First-principles data

According to DFT-PBEsol, a neutral vacant C site (Va_{C}) in CMoN4Nb4 in P3m1 (40-atom cell) has a DOS within ~0.4 eV of E_F of 0.299 states/eV per atom.